First-principles data

Task: estimate the GGA-PBEsol result for Cs2TlVSe4 in I-42m.
Answer: calculated VBM–CBM gap 1.49 eV

Q: What does GGA-PBEsol give for ScAgCuIn in F-43m (+2% biaxial strain in the (001) plane, other dimensions held) (remark: without LO-TO splitting)?
A: The highest Γ-point phonon frequency is 202 cm^-1.

Task: estimate the HSE12s result for the gallium silicide GaSi5 in P-6m2 (on the lattice of GaAl5).
Answer: calculated VBM–CBM gap 0.00 eV

Task: estimate the r²SCAN result for Sc2AsTe in R-3m.
Answer: intrinsic resistivity at 300 K 24.6 uOhm cm